First-principles data

- amorphous In-Zn oxide (In:Zn = 1:5), O atom (bonded to 4 Zn; 3.46 Å from the defect) at interstitial H (charge -1; as a hydroxyl; nearest metals Zn at 2.5 Å, Zn at 2.5 Å, Zn at 2.6 Å, Zn at 2.7 Å and In at 2.9 Å): r2SCAN (remark: such values missed their lab check; a learned potential made the glass; it may ionize in a larger cell; metals trap two of the electrons, and in HSE06 such forms are almost never as stable as charge +1; includes a lasting rearrangement of the glass) ¹⁷O quadrupole coupling constant (C_Q) -0.73 MHz, asymmetry parameter η of the electric field gradient tensor 0.71
- N(CH₃)₃ on η2-CuAl(001) with mixed Al/Cu termination (cell axes ordered b < c < a): detailed balance with unit sticking on r²SCAN+rVV10//rev-vdW-DF2 (remark: the same calculation in rev-vdW-DF2 missed its lab check on binding energies) log₁₀ of the desorption rate coefficient in s⁻¹ at 200 °C 3.3, log₁₀ of the desorption rate coefficient in s⁻¹ at 300 °C 5.6, log₁₀ of the desorption rate coefficient in s⁻¹ at 400 °C 7.2
- Co-doped (213̄1) twin boundary in hcp Ru, solute coverage of 1.07 nm⁻²: PBEsol (remark: the same calculation in r2SCAN missed its lab check) ΔE_seg of the lowest-energy segregation site vs. the most stable bulk Ru site (negative = favourable) -0.50 eV
- iridium in Fm3̄m, cubic, brittle cleavage along a (111) sheet of Ag solutes occupying Ir lattice sites, 1 Ag per 4 primitive in-plane unit cells (planar density 3.91 × 10¹⁴ cm⁻²), electrically neutral cell, fracture plane between layers initially 2.22 Å apart: RPBE on rescaled r²SCAN geometries (remark: not checked against measurements) Griffith work of fracture after relaxation (both fracture surfaces together) 3.40 J m⁻²
- Al2SbAs in P-4m2, interstitial P, an ordered alloy: r²SCAN+rVV10 with HSE06 band edges (remark: a lower state may be missing; such peaks were too low in GaN) luminescence peak if a centre of charge -1 captures a hole radiatively 0.52 eV
- amorphous In-Ga-Zn oxide (In:Ga:Zn = 2:1:2), Zn atom (bonded to 4 O; 3.87 Å from the defect) at an O vacancy holding two H (charge +2; as one H on metal and a hydroxyl; the missing O was bonded to 3 In and 1 Zn; nearest metals Zn at 1.9 Å, In at 2.1 Å, In at 2.2 Å, Ga at 3.7 Å and In at 3.8 Å): r2SCAN (remark: such values missed their lab check; a learned potential made the glass; the sign means little, as η is near 1) electric quadrupole interaction constant C_Q(⁶⁷Zn) -21.0 MHz, asymmetry parameter η of the electric field gradient tensor 0.97
- a-InGaZnO₄ (cooling rate 3 K/ps), 12 non-hydroxyl O atoms (those within 4 Å of the defect) at interstitial H (charge -1; as a hydroxyl; nearest metals Ga at 2.4 Å, Zn at 2.4 Å, In at 2.5 Å, In at 2.8 Å and Ga at 3.3 Å): r2SCAN (remark: not checked against measurements; a learned potential made the glass; it may ionize in a larger cell; metals trap two of the electrons, and in HSE06 such forms are almost never as stable as charge +1; includes a lasting rearrangement of the glass; without the cell's charged background, about 0.2 eV higher per unit of positive charge) mean initial-state chemical shift in O 1s binding energy with respect to the same sites in the defect-free host -0.16 eV
- α-alumina, hydrogen in an interstitial position next to zirconium on the aluminum site (Hᵢ–Zr_Al), charge -1, spin 1/2, about C1 symmetry, nucleus: O with 3 Al at 1.81 to 1.90 Å and 1 Zr at 2.11 Å, 2.11 Å from the atom with the most spin: HSE06 smallest-magnitude principal value of the ¹⁷O hyperfine tensor 6.75 MHz, intermediate-magnitude principal value of the ¹⁷O hyperfine tensor -8.35 MHz, largest-magnitude principal value of the ¹⁷O hyperfine tensor 8.40 MHz, core spin-polarisation contribution to A_iso(¹⁷O) 2.68 MHz